{"compound": "solid Mg(C14H29OSi2)2 (C14H29OSi2 has SMILES C[Si](C)(C)[CH-]C=C(CC1CCCO1)[Si](C)(C)C)", "system": "molecular crystal, space group Pccn, 4 formula units per primitive cell", "method": "rev-vdW-DF2", "average Mg–O bond length [Å]": 2.078, "average Mg–C bond length [Å]": 2.180, "shortest intermolecular C···H distance [Å]": 2.80, "closest approach of hydrogen atoms in different molecules [Å]": 2.24, "closest approach of carbon atoms in different molecules [Å]": 3.55}